Simulation summary

NbNi5Ga4 (space group P4/mmm) / DFT-r2SCAN / bandwidth of hyperbolic dispersion 0.00 eV / mean imaginary dielectric constant ε₂ due to interband transitions at wavelengths of 800 to 2500 nm 20
ScTiFeCo (space group F-43m) / DFT-r2SCAN / net magnetic moment μ 0.0 μB/atom